Within scalar-relativistic CCSD(T), an isolated Cd⁰–Ba⁰ atom pair (lowest state identified, atoms colliding head-on, vs. initial relative kinetic energy) (remark: not checked against measurements; less sure, as one determinant describes the pair poorly) is found to have a distance of closest approach (at 3000 eV) of 0.531 Å.

Within harmonic transition-state theory on r2SCAN+rVV10//rev-vdW-DF2, C$_2$H$_2$(a) → 2 CH(a) over the Al/Ir-terminated IrAl(110) facet (remark: the same calculation in rev-vdW-DF2 missed its lab check on barriers) is found to have a log10 of the forward rate constant in s⁻¹ (200 °C) of -8.2, a log10 of the forward rate constant in s⁻¹ (300 °C) of -4.4, a log10 of the forward rate constant in s⁻¹ (400 °C) of -1.8, a log10 of the backward rate constant in s⁻¹ (300 °C, per site at unit coverages) of 4.3 and a log10 of the reaction probability per collision from the gas (300 °C) of 0.0.

A C atom (in CO; bonded to O, and to 3 Cu of the surface) of reacted tricarbonyl(1,3-cyclohexadiene)ruthenium (split into C8H8O2Ru (on Cu) and CO (on Cu)) on bare (111)-oriented copper surface (adsorption density 1.14 nm⁻²) was studied in RPBE ΔSCF on r2SCAN+rVV10 geometries (remark: not checked against measurements; other products may be lower), where its core-level C 1s binding-energy shift (relative to C bonded to O and Ru in gaseous Ru(chd)(CO)3, after adding the adsorbate-free surface's work function) equals -2.57 eV.

Within ωB97M-V//ωB97X-D3(BJ), the gas-phase silylation CoCp(CO)2 + SiH4 → Co(SiH3)(CO)2 + CpH (remark: not checked against measurements; the saddle lies below the separated products) is found to have an activation enthalpy at 298 K (from separated reactants, triplet path) of 166.8 kJ/mol.

Within r2SCAN+rVV10, the ligand transfer F* + AlCl(CH3)2 → CH3* + AlFCl(CH3), which hands CH3 to a top Hf atom (originally bonded to 6 F) on HfF4(100) (1.52 nm² cell) is found to have a zero-point correction to the activation barrier (from the adsorbed state) of 0.02 eV, a zero-point correction to the transition-state energy (relative to the separated reactants) of 0.09 eV, a zero-point correction to the adsorption energy before reaction of 0.06 eV and a zero-point correction to the reaction energy (from the separated reactants to the separated products) of -0.02 eV.

Within DFT-PBEsol, one adsorbed rhodium atom at a step with a triangular microfacet (B type) on the (0001) surface of ruthenium is found to have a distance to the nearest Ru atom (at the step's foot) of 2.50 Å, a Bader charge (at the step's foot) of -0.20 e and a magnitude of its Hirshfeld spin moment (at the step's foot) of 0.00 μB.

Within DFT-r2SCAN, an O atom (bonded to 1 In and 2 Ga at 1.84 to 2.20 Å) in low-density amorphous InGaZnO$_4$ (5.53 g/cm³) (no defects, quench #8) (remark: such values missed their lab check; a learned potential made the glass) is found to have a quadrupole coupling C_Q of ¹⁷O of 5.82 MHz and a field-gradient asymmetry η of 0.06.

Within transition-state theory on optB88-vdW//r2SCAN+rVV10 (no better than guessing on published processes), the initial uptake of HfCl4 with no inhibitor on bare WC(0001), ending in W versus amorphous SiO2 with 4.1 OH per nm² (precursor pressure of 10 Pa) (remark: r2SCAN+rVV10 missed its lab check on sticking probabilities; first steps on ideal surfaces, not a film's selectivity; one patch of a glass that a learned potential made; the slab has a lower form; this approach missed its lab check on selectivity; uptake on WC(0001) may be too high) is found to have a log10 of the uptake rate on WC(0001) over that on SiO2 (150 °C) of 0.0, a log10 of the uptake rate on WC(0001) over that on SiO2 (250 °C) of 0.0 and a log10 of the uptake rate on WC(0001) over that on SiO2 (350 °C) of 0.1.

Al-for-Hf substitution in the W(110)/a-HfO$_2$/W(110) stack (excess O: 6.2 nm⁻²) (in amorphous HfO$_2$, 3.1 Å from the outermost electrode layer at interface 1, site with 7 O nearest neighbours, areal density 8.8×10¹³ cm⁻²) was studied in DFT-PBEsol (remark: one site in one model; includes a wider rearrangement of the stack; not checked against measurements), where its formation energy at the electrode's Fermi level (against fcc Al and hcp Hf) equals 1.22 eV.

single Ca atom on free-standing ML 1H-MoS$_2$ with a pair of nearest-neighbour vacant S columns was studied in HSE06+rVV10 on r2SCAN+rVV10 geometries (remark: the same calculation in r2SCAN+rVV10 missed its lab check; a lower state that displaces an atom of the sheet isn't counted), where its binding energy (at its deepest site, against the free atom, positive if bound) equals 4.41 eV and its energy relative to an adatom on the pristine sheet (at its deepest site) equals -2.87 eV.

the gas-phase dissociation SbHMe⁻ → SbMe⁻ + H was studied in ωB97M-V//ωB97X-D3(BJ) (remark: not checked against measurements), where its dissociation energy at 0 K equals 2.69 eV.

the reactant complex of the gas-phase reaction Si(CH3)3(N(CH3)2) + Si(OH)(OSiH3)3 → Si(OH)(CH3)3 + Si(OSiH3)3(N(CH3)2) (singlet; second reactant: a molecular model of a lone silanol; surface modeled: silica) was studied in ωB97X-D3(BJ), where its Si-N distance (bond that the reaction breaks) equals 1.76 Å, its Si-N Mayer bond order (bond that the reaction breaks) equals 0.93, its Si-O distance (bond that the reaction breaks) equals 1.61 Å, its Si-O Mayer bond order (bond that the reaction breaks) equals 1.35, its Si-O distance (bond that the reaction forms) equals 3.60 Å and its Si-O Mayer bond order (bond that the reaction forms) equals 0.02.